{"formula": "gas-phase reaction AlMe2(NH2) → AlMe2 + NH2", "xc": "r2SCAN-D4//PBE0-D3(BJ)", "remark": "not checked against measurements", "BDE at 298 K [kJ mol⁻¹]": 434.9}
{"formula": "B substituting for Al at the 180° domain wall on (21-30) in wurtzite AlN", "case": "IDB* kinked at intervals of 2½ cells, wall step carried by those kinks, -2% equibiaxial strain normal to P, charge 0, areal defect density on the wall of 1 per 81 Å²", "xc": "r2SCAN on r2SCAN+rVV10 geometries", "remark": "not checked against measurements", "binding energy between defect and domain wall, E_b > 0 for attraction [eV]": 0.307, "absolute value of the defect energy difference between the two domains [eV]": 0.000}
{"formula": "amorphous In-Ga-Zn-O (In:Ga:Zn = 5:1:3)", "case": "O atom (bonded to 2 In and 2 Zn at 1.99 to 2.18 Å), quenched, defect-free, sample ID 1", "xc": "r2SCAN with semicore states", "remark": "such values missed their lab check; a learned potential made the glass", "¹⁷O quadrupole coupling constant (C_Q) [MHz]": -1.84}
{"formula": "hexagonal close-packed titanium", "case": "copper–vacancy pair moving on the titanium sublattice, path: the lowest for long-range travel within one plane", "xc": "PBEsol", "remark": "a rival form or path lies close; this method missed its lab check", "migration energy E_m at ΔV/V_0 = -1.5% (hydrostatic) [eV]": 0.875, "migration energy E_m at ΔV/V_0 = +1.5% (hydrostatic) [eV]": 0.823, "hopping barrier for (001) biaxial strain of -2% [eV]": 0.958, "hopping barrier for (001) biaxial strain of +2% [eV]": 0.714, "E_m under [100] uniaxial stress at -1% strain (most favourable orientation) [eV]": 0.831, "E_m under [100] uniaxial stress at +1% strain (most favourable orientation) [eV]": 0.836}
{"formula": "reaction (EtCp)* → cyclo[C(CHCH3)CHCHCHCH]* + H* on Ni/Si-terminated NiSi(111)", "xc": "harmonic transition-state theory on RPBE//rev-vdW-DF2", "remark": "the barrier may be too low, as DFT didn't follow the whole path", "log10 of the rate constant of the forward reaction in s⁻¹ at 200 °C": -0.4, "log10 of the rate constant of the forward reaction in s⁻¹ at 300 °C": 2.0, "log10 of the rate constant of the forward reaction in s⁻¹ at 400 °C": 3.7, "lg(k_rev/s⁻¹) at 300 °C, site-normalised, unit coverages": 1.8}
{"formula": "hydroxylated monoclinic ZrO2(001) with 7.5×10¹⁴ cm⁻² bridging OH groups", "case": "reaction O-H* + Zr(NMe2)4 → O-Zr(NMe2)3* + HNMe2 (first ligand exchange), slab model with a 1.07 nm² lateral cell", "xc": "HSE06-D3(BJ)//r2SCAN+rVV10", "remark": "not checked against measurements; other bonds change too", "energy of reaction between isolated reactants and isolated products [eV]": -3.01, "pre-desorption reaction energy, from separated reactants to adsorbed products [eV]": -3.03}
{"formula": "gas-phase dissociative ionization e⁻ + Ti(NEtMe) → Ti + NEtMe⁺ (rearranged) + 2 e⁻", "xc": "B2GP-PLYP-D3(BJ)//ωB97X-D3(BJ)", "remark": "not checked against measurements; a ground state's spin is unsure", "0 K thermochemical limit for the reaction [eV]": 7.89}
{"formula": "wurtzite-type GaN with zinc substituted on 6.25% and tungsten on 2.08% of the cation sites", "case": "stress-free, Ga44Zn3WN48 SQS supercell, one configuration", "xc": "r2SCAN", "remark": "the same calculation in r2SCAN+rVV10 missed its lab check", "ε_∞ perpendicular to c": 5.58, "ion-clamped dielectric constant parallel to c": 5.80}
{"formula": "cyclo-CCH2CH2CHCHCHCH2CH_ads at the Al/Ir-terminated IrAl(110) surface", "xc": "rev-vdW-DF2", "q_ads (Bader) [e]": -0.84, "work function change upon adsorption at one adsorbate per 1.02 nm² [eV]": -1.15, "upper end of the adsorbate's harmonic vibrational spectrum [cm⁻¹]": 3022}
{"formula": "wurtzite-type AlN with beryllium substituted on 12.5% and tin on 12.5% of the cation sites", "case": "stress-free, Al36Be6Sn6N48 SQS supercell, one configuration", "xc": "HSE06", "remark": "the same calculation in r2SCAN+rVV10 missed its lab check", "ε_∞ perpendicular to c": 4.49, "ion-clamped dielectric constant parallel to c": 4.71}
{"formula": "hydroxylated α-Al2O3(0001), with 15.3 bridging OH per nm²", "case": "ordered monolayer of the aminosilane C14H16F17NSi (O-H* + R-SiMe2(NMe2) → O-SiMe2R* + HNMe2, R = 1H,1H,2H,2H-perfluorodecyl), 2.56 molecules per nm², 2 per cell", "xc": "rev-vdW-DF2", "remark": "this kind of calculation missed its lab check; such tilts were far too large", "average cant angle of the tails, measured from the surface normal [°]": 44.5}
{"formula": "InGaZnO4 (amorphous, quench rate = 270 K/ps)", "case": "Zn atom (bonded to 2 O and 2 H; to 3 O without the defect; 1.61 Å from the defect) at an O vacancy holding two H (charge 0; as two H on metals; the missing O was bonded to 3 Zn; nearest metals Zn at 1.6 Å, Zn at 2.1 Å, Zn at 2.3 Å, Zn at 3.1 Å and In at 3.7 Å)", "xc": "HSE06 on r2SCAN geometries", "remark": "such values missed their lab check; a learned potential made the glass", "⁶⁷Zn quadrupolar coupling constant C_Q [MHz]": 27.7}
{"formula": "bare (110)-oriented tungsten surface", "case": "O atom (in C8H10O2Ru; bonded to C, and to 2 W of the surface) of reacted tricarbonyl(2,3-dimethylbutadiene)ruthenium (split into C8H10O2Ru (on W) and CO (on W)), at a coverage of 0.88/nm²", "xc": "r2SCAN ΔSCF on r2SCAN+rVV10 geometries", "remark": "not checked against measurements; other products may be lower", "work-function-corrected O 1s binding-energy shift (φ of the adsorbate-free surface added) relative to C-bound O in the free Ru(dmbd)(CO)3 molecule [eV]": -3.02, "initial-state part of the O 1s shift (relative to O bonded to C in gaseous Ru(dmbd)(CO)3, after adding the adsorbate-free surface's work function) [eV]": 0.08, "final-state (screening) part of the O 1s shift (relative to O bonded to C in gaseous Ru(dmbd)(CO)3, after adding the adsorbate-free surface's work function) [eV]": -3.10}
{"formula": "fluorinated m-HfO2(-111) at a coverage of 18.3 F atoms nm⁻²", "case": "surface F atom (bonded to Hf; 0.5 Å below the adsorbate-free surface's top heavy atom) beside reacted AlMe3 (split into CH3Al (on F) and C2H6 (with no bond to the surface)), at a coverage of 0.76/nm²", "xc": "r2SCAN ΔSCF on r2SCAN+rVV10 geometries", "remark": "its lab check passed, but had no case like this; the surface is metastable, as it has a lower form; other products may be lower", "F 1s core-electron binding energy (CEBE) from the adsorbate-free substrate's vacuum level on a scale anchored to one measured line [eV]": 691.26}
{"formula": "Mo(110), with half a layer of O in threefold hollows (2×1)", "case": "Cl atom (in Cl3MoO; bonded to Mo) of reacted MoOCl4 (split into Cl3MoO (on Mo and O) and Cl (on Mo)), coverage 0.89 per nm²", "xc": "r2SCAN ΔSCF on r2SCAN+rVV10 geometries", "remark": "not checked against measurements; other products may be lower", "Cl 2p3/2 binding energy shift relative to Cl bonded to Mo in gas-phase MoOCl4 (work function of the adsorbate-free surface added) [eV]": -3.46, "Cl 2p3/2 initial-state shift vs. Mo-bound Cl in MoOCl4(g), adsorbate-free surface work function added [eV]": -1.29, "screening term in ΔE_B(Cl 2p3/2) relative to Mo-bound Cl in MoOCl4(g), with the adsorbate-free work function φ added to the Fermi-referenced E_B [eV]": -2.17}
{"formula": "the gas-phase reaction Cu3I3 → 3 CuI", "xc": "r2SCAN-D4//PBE0-D3(BJ)", "remark": "not checked against measurements", "ΔH_298 of dissociation [kJ mol⁻¹]": 565.2}